First-principles data

When defect complex of N_O and H near the interface of amorphous HfO₂ on amorphous In₃GaZn₂O₈ (within non-crystalline In₃GaZn₂O₈, 6.4 Å from interface no. 1) is calculated with HISS (remark: one site in one model; shallow levels aren't counted; the passivant doesn't stay bonded at the defect; includes a wider rearrangement of the stack), the energetically favored charge state with the Fermi level at the top of the valence band of amorphous In₃GaZn₂O₈ is 4 e and the equilibrium defect charge in the n-type limit, EF = EC of amorphous In₃GaZn₂O₈ is 0.00 e.
When an O vacancy near the interface of amorphous Al2O3 on amorphous In3GaZn2O8 (2.6 Å into the amorphous In3GaZn2O8 from interface 1, at a site bonded to 3 In + 1 Zn) is calculated with TASK (remark: one site in one model; shallow levels aren't counted; the defect moves or rebonds away from this site; a lower structure may be missing), the energetically favored charge state with the Fermi level at the top of the valence band of amorphous In₃GaZn₂O₈ is 2 e and the equilibrium defect charge in the n-type limit, EF = EC of amorphous In₃GaZn₂O₈ is 0.00 e.